DFT results

compound; symmetry; system; method; result; experimental value
Fe3N; P6322; -; DFT-PBE; "average distance from each atom to its closest neighbor 1.912 angstrom; lattice parameter a 4.674 angstrom; lattice parameter c 4.322 angstrom; mean Fe-site bond distance (CN = 2) 1.912 angstrom"; a = 4.677, c = 4.371 Å (ε)
AgScO₂; R-3m, No. 166; constrained to the AgFeO₂ lattice; DFT-PBEsol; "average distance from each atom to its closest neighbor 1.991 angstrom; mean Sc-site bond distance (CN = 6) 1.992 angstrom"; -
InGaO₃; Cm, No. 8; under uniaxial strain of +3% in the [010] direction, other dimensions fixed; DFT-PBEsol; "average distance from each atom to its closest neighbor 1.969 angstrom; shortest Ga–neighbor distance in the first coordination shell 1.898 angstrom; longest Ga–neighbour distance in the first coordination sphere 2.131 angstrom"; -
Ta₂NbN₃; P-6m2, No. 187; under uniaxial strain of +1.6% in the [1-100] direction, other dimensions fixed; DFT-PBE; "average distance from each atom to its closest neighbor 2.240 angstrom; shortest N–neighbor distance in the first coordination shell 2.236 angstrom; longest N–neighbour distance in the first coordination sphere 2.261 angstrom"; -
Ga₃P₂Sb; P2/m, No. 10; constrained to the Ga₃As₂Sb lattice; DFT-r2SCAN; "average distance from each atom to its closest neighbor 2.631 angstrom; mean P-site bond distance (CN = 6) 2.695 angstrom"; -
ordered Hf₀.₂₅Zr₀.₅Ti₀.₂₅Si₂; Cm, No. 8; under +4.5% shear between [001] and [010]; DFT-PBE; "average distance from each atom to its closest neighbor 2.520 angstrom; shortest Zr–neighbor distance in the first coordination shell 2.660 angstrom; longest Zr–neighbour distance in the first coordination sphere 3.025 angstrom"; -
Sr₂InVO₆; Fm-3m, No. 225; constrained to the Sr₂InTaO₆ lattice; DFT-r2SCAN; "average distance from each atom to its closest neighbor 2.135 angstrom; mean V-site bond distance (CN = 6) 1.910 angstrom"; -
ordered TiSe₁.₅S₀.₅; -; free-standing 2D crystal, biaxial in-plane strain ε = +4.5%; DFT-PBE; "average distance from each atom to its closest neighbor 2.527 angstrom; thickness d from the bottommost to the topmost atom 3.160 angstrom; shortest Ti–neighbor distance in the first coordination shell 2.439 angstrom; longest Ti–neighbour distance in the first coordination sphere 2.711 angstrom"; -
InBiNF; P3m1, No. 156; constrained to the AuBiNF lattice; PBE+D3(BJ); "average distance from each atom to its closest neighbor 2.141 angstrom; mean In-site bond distance (CN = 3) 2.108 angstrom"; -
Y3AlN4; R-3m; on the lattice of Y3ScN4; DFT (LDA); "average distance from each atom to its closest neighbor 2.345 angstrom; mean Al-site bond distance (CN = 6) 2.242 angstrom"; -
HgCdTe2; R3m; on the lattice of HgZnTe2; DFT-r2SCAN; "average distance from each atom to its closest neighbor 2.745 angstrom; mean Cd-site bond distance (CN = 4) 2.742 angstrom"; -
RuCo₂NiSi₈; R3m, No. 160; under uniaxial strain of -3% in the [0001] direction, other dimensions fixed; DFT-PBE; "average distance from each atom to its closest neighbor 2.289 angstrom; shortest Co–neighbor distance in the first coordination shell 2.229 angstrom; longest Co–neighbour distance in the first coordination sphere 2.330 angstrom"; -